Crystal; Space group; Functional; Average interband contribution to Im(ε) in the 800–2500 nm range
AlInNi2; P4/mmm; r²SCAN; 5.0